[r²SCAN] Li5NaO6 (Cm): mean distance from Li to its 5 nearest neighbours = 2.020 Å, mean distance from Na to its 5 nearest neighbours = 2.293 Å